DFT results

- monoclinic Mo4Ge5Si3 (space group Pm, #6): PBEsol electronic density of states near the Fermi level (within about 0.4 eV) 0.129 states/eV per atom